Calculated properties

According to PBEsol on rescaled r²SCAN geometries, one additional O atom incorporated in an amorphous Pd80Si20 matrix (in one cell, at the most stable site, with nearby atoms Si 1.66, Pd 2.29, Pd 2.38, Pd 2.39 Å away, without zero-point energy) (remark: not checked against measurements; a learned potential made the glass) has an energy change per atom on dissolving from triplet O2 gas into the most stable site of -0.62 eV.